Calculated properties

1. gallium(III) nitride, nearest-neighbor B_{Ga}–Cd_{Ga} pair, charge 0, spin 1/2, about C1 symmetry, nucleus: Ga with 4 N at 1.93 to 2.00 Å, 4.39 Å from the atom with the most spin: DFT-HSE06 (remark: the isotropic part lacks core polarization) isotropic hf interaction constant a of ⁶⁹Ga 5.95 MHz, b(⁶⁹Ga) (axial hf term, A∥ = a + 2b) 6.98 MHz